DFT results

r²SCAN predicts that RbScTe2 (P63/mmc, hexagonal) (+0.8% biaxial strain in the (0001) plane) has a cell length a of 4.362 Å, a c-axis length of 16.83 Å, a ρ of 4.618 g/cm3, an average nearest-neighbor distance ⟨dNN⟩ of 3.143 Å, a shortest Sc nearest-neighbour distance of 2.980 Å and a maximum first-shell bond length around scandium of 2.980 Å.